| Compound | Space group | Method | Remark | Highest zone-center phonon frequency [cm-1] |
|---|---|---|---|---|
| SrPbFeNbO6 | F-43m | PBEsol | not the ground state; without LO-TO splitting | 747 |